DFT results

| Crystal | Symmetry | Method | Result |
|---|---|---|---|
| RaHfO3 | Pm-3m | r²SCAN | atomic volume 15 Å^3/atom |
| melilite-type Ca2BeSi2O7 | - | G0W0 from r2SCAN | calculated direct–fundamental quasiparticle gap difference (G₀W₀, electron–hole interaction neglected) 0.30 eV |